Computed values

formula	case	method	remark	result
amorphous indium-gallium oxide (1:1 In:Ga)	In atom (bonded to 6 O at 2.09 to 2.27 Å), defect-free, melt-quenched sample 3	DFT-r2SCAN	such values missed their lab check, which had only other elements; a learned potential made the glass	indium-115 quadrupolar coupling C_Q 188 MHz; asymmetry parameter η of the electric field gradient tensor 0.38
In2O3 in the amorphous phase	In atom (bonded to 6 O; 3.46 Å from the defect) at interstitial H (charge +1; as a hydroxyl; nearest metals In at 2.7 Å, In at 2.8 Å, In at 3.1 Å, In at 3.2 Å and In at 3.2 Å)	HSE06 on r²SCAN geometries	such values missed their lab check, which had only other elements; a learned potential made the glass; includes a lasting rearrangement of the glass	indium-115 quadrupolar coupling C_Q -276 MHz